Computed values

According to HSE06+rVV10 on r2SCAN+rVV10 geometries, one Ca atom on free-standing monolayer 1H-WS2 with two S vacancies, one in each face and as close as they can be (remark: the same calculation in r2SCAN+rVV10 missed its lab check) has a −ΔE$_{ads}$ at the most stable site, relative to the free atom of 3.28 eV, a relative energy of the permeation transition state (reference: isolated atom) of 3.86 eV, a ΔE$_{min}$ (ref. adatom on pristine sheet) of -2.32 eV and an energy change from an adatom on the pristine sheet to the transition state for crossing the sheet of 4.82 eV.
According to r2SCAN ΔSCF on r2SCAN+rVV10 geometries, an I atom (bonded to 3 Ir of the surface) of reacted HI (split into I (on Ir) and H (on Ir)) on bare Ir(111) surface (coverage 0.98 per nm²) (remark: not checked against measurements; other products may be lower) has an I 3d5/2 binding energy shift relative to I bonded to H in gas-phase HI (work function of the adsorbate-free surface added) of -2.07 eV, an I 3d5/2 initial-state shift vs. H-bound I in HI(g), adsorbate-free surface work function added of 2.04 eV and an I 3d5/2 BE shift due to final-state effects, referenced to I bound to H in HI vapor (WF of the adsorbate-free surface added to the BE) of -4.11 eV.